First-principles data

SiO₂ (P3₁21) (α-quartz structure, in tension along [0001], other stresses relaxed) was studied in r²SCAN, where its lateral strain in the [21̄1̄0] direction at 13.8% elongation equals -1.7 %, its lateral strain in the [21̄1̄0] direction at 15% elongation equals -2.2 %, its lateral strain in the [21̄1̄0] direction at 17.5% elongation equals -3.1 %, its lateral strain in the [21̄1̄0] direction at 20% elongation equals -4.1 %, its lateral strain in the [21̄1̄0] direction at 22.5% elongation equals -5.0 % and its lateral strain in the [21̄1̄0] direction at 25% elongation equals -5.8 %.